Simulation summary

C7H8N4Te (P21, monoclinic); HSE06+D3(BJ) (remark: doubtful); mean electron effective mass: 4.12 electron masses